Simulation summary

CH₃O* + SiCl₂* formation from SiCl₂OCH₃* on the (210) plane of HfSi with a terminating Si layer (unit cell edges b < c < a) was studied in optB88-vdW//rev-vdW-DF2 (remark: the same calculation in rev-vdW-DF2 missed its lab check), where its activation energy from the adsorbed reactant equals 0.60 eV. the bond-breaking step CH₃OH* → CH₂OH* + hydrogen adatom on ruthenium (0001) with a preadsorbed C₂H₅ density of 5.9 nm⁻² (1.02 nm² cell) was studied in optB88-vdW//rev-vdW-DF2 (remark: the same calculation in rev-vdW-DF2 missed its lab check on clean surfaces' barriers; the barrier may be too high, as the path starts above the reactants' lowest state), where its activation energy from the adsorbed reactant equals 1.25 eV, its reverse activation energy relative to the separately adsorbed products equals 0.93 eV and its apparent activation barrier, referenced to the gas-phase reactant equals 0.86 eV. the reaction Al(CH₃CH(CH₂)CH₃)3F* → Al(CH₃CH(CH₂)CH₃)3* + F* on Al-terminated D023-ZrAl₃(110) was studied in r2SCAN+rVV10//rev-vdW-DF2 (remark: the same calculation in rev-vdW-DF2 missed its lab check; only an estimate, as no saddle converged; a reactant or product has no intact minimum), where its activation energy from the adsorbed reactant equals 0.93 eV. Within RPBE//rev-vdW-DF2, Rh(hfac)(CO)₂* → Rh(CF₃C(O)CC(CF₃)O)(CO)₂* + H* on Rh(111) + 10.2 Si/nm² (1.57 nm² cell, hfac: hexafluoroacetylacetonate) (remark: the surface itself rearranges; the barrier may be too high, as the path starts above the reactants' lowest state) is found to have an activation energy from the adsorbed reactant of 0.77 eV.